First-principles data

Compound  Space group  System  Method  DOS within ~0.2 eV of E<sub>F</sub> [states/eV per atom]
Ni<sub>3</sub>Pd<sub>3</sub>GeSi<sub>2</sub>  P-6, #174  +0.5% biaxial strain in the (0001) plane  PBE+rVV10L  0.268